DFT results

## orthorhombic ordered Hf0.5Ti0.5Se2 (space group Cmmm), uniaxial [100] strain of +1.5%
r2SCAN results
largest Hf–ligand distance in the first coordination shell: 2.756 Å
mean lateral strain ε_lat: -0.230 %

## orthorhombic hafnium tin oxide HfSn3O8 (space group Cmmm), pressurized to 1.5 GPa
r2SCAN results
largest Hf–ligand distance in the first coordination shell: 2.197 Å
relative change in volume ΔV/V0: -0.620 %

## HfTiV2O8 (space group C222), -1.5% biaxial strain in the (010) plane
PBEsol results
largest Hf–ligand distance in the first coordination shell: 2.120 Å
(010) out-of-plane strain: 2.458 %

## monoclinic hafnium zirconium tantalum nitride Hf3ZrTa2N6 (space group C2), uniaxial [001] strain of -1.2%
PBE results
largest Hf–ligand distance in the first coordination shell: 2.288 Å
mean lateral strain ε_lat: 0.343 %

## monoclinic Ti5HfCN5 (space group Cm), uniaxial [100] strain of +1%
PBE results
largest Hf–ligand distance in the first coordination shell: 2.228 Å
mean lateral strain ε_lat: -0.180 %

## Ba3HfTi2O9 (space group Amm2), +2% uniaxial strain along [001]
PBE results
largest Hf–ligand distance in the first coordination shell: 2.211 Å
mean lateral strain ε_lat: -0.220 %

## orthorhombic Hf-V-Mn compound HfVMn (space group Imma), uniaxial [001] strain of -1%
PBE results
largest Hf–ligand distance in the first coordination shell: 3.098 Å
mean lateral strain ε_lat: 0.368 %

## Hf3ZrSe8 (space group C2/m), +1% biaxial strain in the (100) plane
r2SCAN+D3(BJ) results
largest Hf–ligand distance in the first coordination shell: 2.673 Å
(100) out-of-plane strain: -0.451 %

## Hf2ZrSe4Te2 (space group C2/m), +1.2% biaxial strain in the (100) plane
PBE+D3(BJ) results
largest Hf–ligand distance in the first coordination shell: 2.887 Å
(100) out-of-plane strain: -0.580 %

## orthorhombic HfSi2O6 (space group C222), uniaxial [010] strain of -1%
PBE results
largest Hf–ligand distance in the first coordination shell: 1.945 Å
mean lateral strain ε_lat: 0.336 %

## monoclinic HfZrSe2Te2 (space group Pm), uniaxial [001] strain of -0.8%
PBE+D3(BJ) results
largest Hf–ligand distance in the first coordination shell: 2.885 Å
mean lateral strain ε_lat: 0.142 %

## monoclinic hafnium zirconium sulfide Hf2ZrS6 (space group C2/m), (001) in-plane biaxial strain of -1%
PBE+D3(BJ) results
largest Hf–ligand distance in the first coordination shell: 2.530 Å
(001) out-of-plane strain: 0.368 %